DFT results

Crystal, Space group, Functional, Result
tetragonal VMn2Fe5, "I4/mmm, tetragonal", DFT (r2SCAN), CIELAB lightness L* 79; CIELAB a* 1; CIE b* 1; C* 1
YZr2Rh3, P4/mmm, DFT (r2SCAN), average QTAIM charge of Y 1.59 e; average QTAIM charge of Zr 1.63 e; average QTAIM charge of Rh -1.61 e
monoclinic Na2SbBr5, "C2, monoclinic", hybrid DFT (HSE06), calculated minimum direct band gap 2.03 eV; calculated band gap with SOC 1.92 eV; calculated min. direct gap (incl. SOC) 1.97 eV
monoclinic NaGaMo2O8, "C2/c, monoclinic", DFT (r2SCAN), electron effective mass along the a axis 1.2 m_e; electron m* (∥ b) 4.8 m_e; c-axis electron effective mass 7.9 m_e
monoclinic Cd2Ge2As3P, "C2, monoclinic", hybrid DFT (HSE06), calculated minimum direct band gap 0.82 eV; calculated band gap with SOC 0.79 eV
monoclinic Sc3SnTe2, "C2/m, monoclinic", r2SCAN+rVV10, formation energy -1.2 eV per atom
monoclinic Ti8AlSb2, "C2/m, monoclinic", DFT (r2SCAN), density of states at the Fermi level with spin-orbit coupling 0.53 per eV per atom
ScHf4Zr4, I4/mmm, DFT (r2SCAN), electron occupation of the 3d subshell per scandium atom 1.7; occupied Sc 3d band centre relative to EF -1.19 eV; electron occupation of the 5d subshell per hafnium atom 3.0; occupied Hf 5d band centre relative to EF -1.51 eV; electron occupation of the 4d subshell per zirconium atom 3.2; occupied Zr 4d band centre relative to EF -1.34 eV
CaMn2(P2O7)2, P1, r2SCAN+U, single-crystal elastic constant C24 0.3 GPa; single-crystal elastic constant C25 -0.5 GPa; single-crystal elastic constant C26 21.8 GPa; single-crystal elastic constant C34 -2.0 GPa; single-crystal elastic constant C35 17.3 GPa; single-crystal elastic constant C36 6.3 GPa
rhombohedral KZn2(BO3)Cl2, "R32, rhombohedral", DFT (r2SCAN), EFG Vzz (O) -6.28 ×10²¹ V/m²; ηQ(O) 0.87; magnitude of e²qQ/h at the O site 3.89 MHz; highest zero-field quadrupole resonance frequency of the O nuclei 1.05 MHz; EFG Vzz (Cl) 9.41 ×10²¹ V/m²; ηQ(Cl) 0.00
hexagonal YbPtSn, "P-62m, hexagonal", DFT (r2SCAN), interband contribution to ε2 at 0.5 eV 59; interband contribution to ε2 at 0.75 eV 53; interband contribution to ε2 at 1 eV 20; interband contribution to ε2 at 1.25 eV 15; interband contribution to ε2 at 1.5 eV 21; interband contribution to ε2 at 2 eV 17
cubic Sc4O3N, "Pm-3m, cubic", DFT (r2SCAN), reflectivity at 450 nm 73 %; reflectivity at 550 nm 88 %; reflectivity at 633 nm 91 %; reflectivity at 650 nm 92 %
rhombohedral Cs2Rb2CdP2, "R-3m, rhombohedral", hybrid DFT (HSE06), calculated Eg 1.4 eV
tetragonal Cs2TaBr2Cl4, "I4/mmm, tetragonal", r2SCAN+rVV10, me* (DOS) 2.1 m_e; Nc at 300 K 7.5e+19 cm⁻³; splitting between the lowest CB and the next like-spin CB 0.00 eV; opposite-spin CB edge relative to the overall CB minimum 0.38 eV; hole eff. mass 1.9 m_e; DOS effective mass m*_DOS (holes) 1.1 m_e
orthorhombic CaCrO(AsO4), "P212121, orthorhombic", r2SCAN+U shifted to the HSE06 gap, RI (long-wavelength limit) 1.87; high-frequency relative permittivity 3.51; n at 589 nm 1.91; optical birefringence (λ → ∞) 0.109; birefringence (λ = 589 nm) 0.118; Abbe number 37
tetragonal La2ZrPt3Si4, "P-4m2, tetragonal", DFT (r2SCAN), electron occupation of the 5d subshell per platinum atom 8.9; occupied Pt 5d band centre relative to EF -4.11 eV; electron occupation of the 3p subshell per silicon atom 2.9; occupied Si 3p band centre relative to EF -3.33 eV
rhombohedral KSb2O4H2Te2, "R-3, rhombohedral", DFT (r2SCAN), E above hull 0.0 meV per atom; energy of cohesion 3.55 eV per atom; density 4.75 g cm⁻³; formation energy per atom including spin-orbit coupling -1.128 eV per atom
Eu2VO4, C2/m, r2SCAN+U, interband contribution to ε2 at 0.5 eV 14; interband contribution to ε2 at 0.75 eV 7.0; interband contribution to ε2 at 1 eV 4.4; interband contribution to ε2 at 1.25 eV 1.8; interband contribution to ε2 at 1.5 eV 0.97; interband contribution to ε2 at 2 eV 0.31
Mg6Cu7, R-3m, DFT (r2SCAN), unscreened free-carrier plasma energy ħω_p 6.30 eV; lowest of the three principal unscreened plasma energies 5.66 eV; lowest plasmon frequency 11.43 eV; plasmonic FOM (−Re ε/Im ε) at 633 nm 1.5; total solar absorptance of an opaque surface 20 %; daylight transmission at 10 nm thickness 28 %
monoclinic Ba6Se5, "C2/m, monoclinic", r2SCAN+rVV10, formation energy -2.1 eV per atom
tetragonal TiRhAuZn, "P4mm, tetragonal", DFT (r2SCAN), "ħω_p 4.36 eV; vF,rms 4.34 ×10⁵ m/s; ρ0 × λ 12.4 ×10⁻¹⁶ Ω m²; minimum plasma frequency 4.27 eV; ωp,max 4.55 eV; ρ0λ along the best axis 11.7 ×10⁻¹⁶ Ω m²"
cubic ScTiCuZn, "F-43m, cubic", DFT (r2SCAN), position of the reflectivity dip 500 nm; reflectance R(λ_dip) 29 %
monoclinic Rb3Ac2PuTe6, "C2/m, monoclinic", hybrid DFT (HSE06), calculated Eg 2.2 eV
Sr8As3PBr4, R-3m, r2SCAN+rVV10, EFG Vzz (As) 4.24 ×10²¹ V/m²; ηQ(As) 0.15; magnitude of e²qQ/h at the As site 31.9 MHz; highest zero-field quadrupole resonance frequency of the As nuclei 16.0 MHz; EFG Vzz (P) 1.79 ×10²¹ V/m²; ηQ(P) 0.00